DFT results

r2SCAN+rVV10 gives AgSbTe (P2_1/m) a formation energy of -0.01 eV/atom. DFT (r2SCAN) gives CsFe2P4 (I4/mmm) a formation energy of -0.21 eV/atom. r2SCAN+rVV10 gives WNi3P5 (Pm) a formation energy of -0.46 eV/atom. r2SCAN+rVV10 gives BiCu2InTe4 (I-4) a formation energy of -0.17 eV/atom. DFT (r2SCAN) gives LiInSe2 (P-4m2) a formation energy of -1.05 eV/atom. r2SCAN+rVV10 predicts that zinc-blende LiI has a formation energy of -1.36 eV/atom. Measurements on LiI (cubic, Fm-3m) find a formation enthalpy of -270.3 kJ/mol (298 K). DFT (r2SCAN) gives pyrochlore Gd2Hf2O7 a formation energy of -3.82 eV/atom. DFT (r2SCAN) gives SnSi3 (P2/m) a formation energy of 0.07 eV/atom. DFT (r2SCAN) predicts that LiScP8 (P-1) has a formation energy of -0.45 eV/atom. DFT (r2SCAN) gives Cu2ZrGeO6 (Ibca) a formation energy of -1.85 eV/atom. DFT (r2SCAN) gives AlSi3C3N (R3m) a formation energy of -0.60 eV/atom. DFT (r2SCAN) predicts that Ru3Si (Pmma) has a formation energy of -0.29 eV/atom. DFT (r2SCAN) gives Ba8CuAuO8 (Cm) (spin-unpolarized) a formation energy of -2.34 eV/atom. DFT (r2SCAN) predicts that Cu6Sn (P2_1/m) has a formation energy of 0.02 eV/atom. DFT (r2SCAN) gives TiO2 (Pnma) a formation energy of -3.26 eV/atom. Experiment gives TiO2 (phase not stated) a formation enthalpy of -939.7 kJ/mol (298.15 K). DFT (r2SCAN) predicts that Sc2WCoOs4B2 (P4/mbm) (spin-unpolarized) has a formation energy of -0.49 eV/atom. DFT (r2SCAN) predicts that Co3H (P63/mmc) has a formation energy of 0.05 eV/atom. DFT (r2SCAN) gives MnFe3N4 (P-43m) a formation energy of -0.22 eV/atom. r2SCAN+rVV10 predicts that IrSbTe4 (Pc) has a formation energy of -0.14 eV/atom. DFT (r2SCAN) predicts that GdFeO3-type SrRuO3 has a formation energy of -2.05 eV/atom. DFT (r2SCAN) gives CrMn2Pd (Pmma) a formation energy of -0.23 eV/atom. DFT (r2SCAN) gives Ni2Pd3Cu (P4mm) a formation energy of -0.03 eV/atom. r2SCAN+U gives Cu2Ni2O5 (P-3m1) a formation energy of -0.82 eV/atom. DFT (r2SCAN) predicts that Co3Ni4Pt (Pmmm) has a formation energy of -0.03 eV/atom.